cubic PPd6Y2 (space group Fm-3m, no. 225) by r²SCAN -> interband ε2 (3 eV) 11, interband ε2 (5 eV) 7.0
Sc2ZrCu (space group P4/mmm) by r²SCAN -> interband ε2 (3 eV) 9.6, interband ε2 (5 eV) 6.6
CaLaZnSi3 (space group Fmmm) by r²SCAN -> interband ε2 (0.5 eV) 60, interband ε2 (0.75 eV) 37, interband ε2 (1 eV) 28, interband ε2 (1.25 eV) 25, interband ε2 (1.5 eV) 17, interband ε2 (2 eV) 9.1
monoclinic AgAl3La3 (space group C2/m, no. 12) by r²SCAN -> interband ε2 (3 eV) 10, interband ε2 (5 eV) 6.4
Ba3In2Al3 (space group P63/mmc) by r²SCAN -> interband ε2 (0.5 eV) 38, interband ε2 (0.75 eV) 38, interband ε2 (1 eV) 27, interband ε2 (1.25 eV) 25, interband ε2 (1.5 eV) 21, interband ε2 (2 eV) 19
orthorhombic BaIrMg2 (space group Cmcm, no. 63) by r²SCAN -> interband ε2 (0.5 eV) 27, interband ε2 (0.75 eV) 29, interband ε2 (1 eV) 24, interband ε2 (1.25 eV) 19, interband ε2 (1.5 eV) 22, interband ε2 (2 eV) 14
CoPd2Cu (space group R-3m) by r²SCAN -> interband ε2 (3 eV) 11, interband ε2 (5 eV) 4.9
rhombohedral LaPt3 (space group R-3m, no. 166) by r²SCAN -> interband ε2 (0.5 eV) 83, interband ε2 (0.75 eV) 48, interband ε2 (1 eV) 31, interband ε2 (1.25 eV) 33, interband ε2 (1.5 eV) 34, interband ε2 (2 eV) 25
orthorhombic CuGe6Tb2 (space group Amm2, no. 38) by r²SCAN -> interband ε2 (0.5 eV) 75, interband ε2 (0.75 eV) 71, interband ε2 (1 eV) 52, interband ε2 (1.25 eV) 35, interband ε2 (1.5 eV) 30, interband ε2 (2 eV) 23
LiLa2Pt4Si3 (space group P-4m2) by r²SCAN -> interband ε2 (0.5 eV) 55, interband ε2 (0.75 eV) 49, interband ε2 (1 eV) 28, interband ε2 (1.25 eV) 19, interband ε2 (1.5 eV) 20, interband ε2 (2 eV) 14
monoclinic N2PS2Y6 (space group C2/m, no. 12) by r²SCAN -> interband ε2 (0.5 eV) 35, interband ε2 (0.75 eV) 18, interband ε2 (1 eV) 13, interband ε2 (1.25 eV) 13, interband ε2 (1.5 eV) 13, interband ε2 (2 eV) 7.0
rhombohedral BMgPt3 (space group R-3m, no. 166) by r²SCAN -> interband ε2 (3 eV) 13, interband ε2 (5 eV) 6.1
orthorhombic RhSn8Y4 (space group Pmm2, no. 25) by r²SCAN -> interband ε2 (3 eV) 15, interband ε2 (5 eV) 7.9
Mn2NiZn (space group P4mm) by r²SCAN -> interband ε2 (3 eV) 19, interband ε2 (5 eV) 6.4
Sr2Zn4AlGe3 (space group P-4m2) by r²SCAN -> interband ε2 (3 eV) 21, interband ε2 (5 eV) 6.4
tetragonal Ga2NbPd9 (space group P4/mmm, no. 123) by r²SCAN -> interband ε2 (3 eV) 18, interband ε2 (5 eV) 6.4
orthorhombic As3Sc4Se (space group Cmmm, no. 65) by r²SCAN -> interband ε2 (3 eV) 11, interband ε2 (5 eV) 9.5
monoclinic BiO6PoSr2 (space group P21/c, no. 14) by r²SCAN -> interband ε2 (3 eV) 1.3, interband ε2 (5 eV) 2.9
tetragonal CuPt6W (space group P4/mmm, no. 123) by r²SCAN -> interband ε2 (0.5 eV) 57, interband ε2 (0.75 eV) 85, interband ε2 (1 eV) 66, interband ε2 (1.25 eV) 52, interband ε2 (1.5 eV) 45, interband ε2 (2 eV) 51
cubic AuBaSi (space group P213, no. 198) by r²SCAN -> interband ε2 (3 eV) 20, interband ε2 (5 eV) 5.6
MnAu2 (space group I4/mmm) by r²SCAN -> interband ε2 (3 eV) 7.7, interband ε2 (5 eV) 9.4
tetragonal Pd9SbSc2 (space group P4/mmm, no. 123) by r²SCAN -> interband ε2 (0.5 eV) 60, interband ε2 (0.75 eV) 44, interband ε2 (1 eV) 40, interband ε2 (1.25 eV) 25, interband ε2 (1.5 eV) 24, interband ε2 (2 eV) 28
monoclinic Pt2Rh2Ti3 (space group C2/m, no. 12) by r²SCAN -> interband ε2 (3 eV) 27, interband ε2 (5 eV) 11
tetragonal Co5Si (space group P4/mmm, no. 123) by r²SCAN -> interband ε2 (3 eV) 15, interband ε2 (5 eV) 5.2
monoclinic CsNa2Te2 (space group P21/m, no. 11) by r2SCAN+rVV10 -> interband ε2 (0.5 eV) 0.06, interband ε2 (0.75 eV) 0.08, interband ε2 (1 eV) 0.08, interband ε2 (1.25 eV) 0.09, interband ε2 (1.5 eV) 0.09, interband ε2 (2 eV) 0.20
tetragonal MnNb2Pd (space group P4/mmm, no. 123) by r²SCAN -> interband ε2 (0.5 eV) 74, interband ε2 (0.75 eV) 54, interband ε2 (1 eV) 62, interband ε2 (1.25 eV) 47, interband ε2 (1.5 eV) 32, interband ε2 (2 eV) 30
tetragonal AlInLaZn2 (space group I-4m2, no. 119) by r²SCAN -> interband ε2 (3 eV) 17, interband ε2 (5 eV) 6.6
Hf6AuIn (space group Pm-3) by r²SCAN -> interband ε2 (0.5 eV) 63, interband ε2 (0.75 eV) 67, interband ε2 (1 eV) 50, interband ε2 (1.25 eV) 38, interband ε2 (1.5 eV) 39, interband ε2 (2 eV) 27
rhombohedral Au12Pd5Sr2 (space group R-3m, no. 166) by r²SCAN -> interband ε2 (0.5 eV) 56, interband ε2 (0.75 eV) 25, interband ε2 (1 eV) 23, interband ε2 (1.25 eV) 22, interband ε2 (1.5 eV) 23, interband ε2 (2 eV) 16
tetragonal AsPt3Y (space group I4mm, no. 107) by r²SCAN -> interband ε2 (0.5 eV) 26, interband ε2 (0.75 eV) 27, interband ε2 (1 eV) 36, interband ε2 (1.25 eV) 30, interband ε2 (1.5 eV) 28, interband ε2 (2 eV) 15
tetragonal AlScSi2 (space group I-4m2, no. 119) by r²SCAN -> interband ε2 (3 eV) 28, interband ε2 (5 eV) 8.7
NaV2Cl6 (space group C2/m) by r2SCAN+U -> interband ε2 (0.5 eV) 0.41, interband ε2 (0.75 eV) 0.45, interband ε2 (1 eV) 0.33, interband ε2 (1.25 eV) 0.05, interband ε2 (1.5 eV) 0.00, interband ε2 (2 eV) 0.00